Computed values

Q: What does r2SCAN meta-GGA give for amorphous Ga69In19Zn12 oxide (remark: a learned potential made the glass)?
A: The static relative permittivity ε$_r$ is 13.8.

Task: estimate the r2SCAN meta-GGA result for amorphous Hf$_{22.3}$Si$_{11.6}$Al$_{4.6}$O$_{35}$N$_{26.4}$ (remark: a learned potential made the glass).
Answer: static relative permittivity ε$_r$ 15.7

Task: estimate the r2SCAN meta-GGA result for amorphous Zr51Si35Hf14 oxide (remark: a learned potential made the glass).
Answer: static relative permittivity ε$_r$ 14.7

Task: estimate the r2SCAN meta-GGA result for amorphous Se-Ge-As (32 at.% Ge and 29 at.% As, balance Se) (remark: a learned potential made the glass).
Answer: static relative permittivity ε$_r$ 14.5

Task: estimate the r2SCAN meta-GGA result for amorphous lanthanum niobium zirconium bismuth oxide (La$_{0.32}$Nb$_{0.28}$Zr$_{0.28}$Bi$_{0.12}$O$_{1.92}$) (remark: a learned potential made the glass).
Answer: static relative permittivity ε$_r$ 24.1

Q: What does r2SCAN meta-GGA give for amorphous ZTO (Sn:Zn = 80:20) (remark: a learned potential made the glass)?
A: The static relative permittivity ε$_r$ is 14.4.

Task: estimate the r2SCAN meta-GGA result for amorphous B-doped Al$_2$O$_3$ (23 cation % B) (remark: a learned potential made the glass).
Answer: static relative permittivity ε$_r$ 6.89

Task: estimate the r2SCAN meta-GGA result for amorphous silicon boron phosphorus lithium oxide (Si$_{0.59}$B$_{0.16}$P$_{0.14}$Li$_{0.11}$O$_{1.825}$) (remark: a learned potential made the glass).
Answer: static relative permittivity ε$_r$ 4.12

Q: What does r2SCAN meta-GGA give for amorphous tin gallium zinc oxide (Sn$_{0.57}$Ga$_{0.33}$Zn$_{0.1}$O$_{1.735}$) (remark: a learned potential made the glass)?
A: The static relative permittivity ε$_r$ is 14.0.

Q: What does r2SCAN meta-GGA give for amorphous tin gallium aluminum oxide (Sn$_{0.58}$Ga$_{0.22}$Al$_{0.2}$O$_{1.79}$) (remark: a learned potential made the glass)?
A: The static relative permittivity ε$_r$ is 13.6.

Q: What does r2SCAN meta-GGA give for amorphous zirconium titanium aluminum oxide (Zr$_{0.56}$Ti$_{0.23}$Al$_{0.21}$O$_{1.895}$) (remark: a learned potential made the glass)?
A: The static relative permittivity ε$_r$ is 21.5.

Q: What does r2SCAN meta-GGA give for amorphous silicon calcium aluminum oxide (Si$_{0.54}$Ca$_{0.35}$Al$_{0.11}$O$_{1.595}$) (remark: a learned potential made the glass)?
A: The static relative permittivity ε$_r$ is 7.51.

Task: estimate the r2SCAN meta-GGA result for amorphous Sc44Ta31Hf25 oxide (remark: a learned potential made the glass).
Answer: static relative permittivity ε$_r$ 18.5

Q: What does r2SCAN meta-GGA give for amorphous titanium tantalum niobium oxide (Ti$_{0.6}$Ta$_{0.21}$Nb$_{0.19}$O$_{2.2}$) (remark: a learned potential made the glass)?
A: The static relative permittivity ε$_r$ is 28.5.

Q: What does r2SCAN meta-GGA give for amorphous Ti37Zr30Hf27Ta6 oxide (remark: a learned potential made the glass)?
A: The static relative permittivity ε$_r$ is 25.3.

Q: What does r2SCAN meta-GGA give for amorphous yttrium hafnium aluminum oxide (Y$_{0.5}$Hf$_{0.32}$Al$_{0.18}$O$_{1.66}$) (remark: a learned potential made the glass)?
A: The static relative permittivity ε$_r$ is 16.9.

Task: estimate the r2SCAN meta-GGA result for amorphous hafnium aluminum zirconium silicon oxide (Hf$_{0.36}$Al$_{0.29}$Zr$_{0.23}$Si$_{0.12}$O$_{1.855}$) (remark: a learned potential made the glass).
Answer: static relative permittivity ε$_r$ 14.7

Task: estimate the r2SCAN meta-GGA result for amorphous zirconium lanthanum silicon yttrium oxide (Zr$_{0.39}$La$_{0.22}$Si$_{0.2}$Y$_{0.19}$O$_{1.795}$) (remark: a learned potential made the glass).
Answer: static relative permittivity ε$_r$ 19.5

Q: What does r2SCAN meta-GGA give for amorphous S-Sb (33 at.% Sb, balance S) (remark: a learned potential made the glass)?
A: The static relative permittivity ε$_r$ is 17.7.

Q: What does r2SCAN meta-GGA give for amorphous silicon boron aluminum oxide (Si$_{0.6}$B$_{0.26}$Al$_{0.14}$O$_{1.8}$) (remark: a learned potential made the glass)?
A: The static relative permittivity ε$_r$ is 4.04.

Task: estimate the r2SCAN meta-GGA result for amorphous aluminum hafnium tantalum oxide (Al$_{0.38}$Hf$_{0.34}$Ta$_{0.28}$O$_{1.95}$) (remark: a learned potential made the glass).
Answer: static relative permittivity ε$_r$ 14.7

Task: estimate the r2SCAN meta-GGA result for amorphous tantalum yttrium titanium oxide (Ta$_{0.59}$Y$_{0.35}$Ti$_{0.06}$O$_{2.12}$) (remark: a learned potential made the glass).
Answer: static relative permittivity ε$_r$ 19.7

Task: estimate the r2SCAN meta-GGA result for amorphous zinc indium aluminum oxide (Zn$_{0.53}$In$_{0.34}$Al$_{0.13}$O$_{1.235}$) (remark: a learned potential made the glass).
Answer: static relative permittivity ε$_r$ 13.6

Task: estimate the r2SCAN meta-GGA result for amorphous IGTO (In:Sn:Ga = 53:34:13) (remark: a learned potential made the glass).
Answer: static relative permittivity ε$_r$ 15.3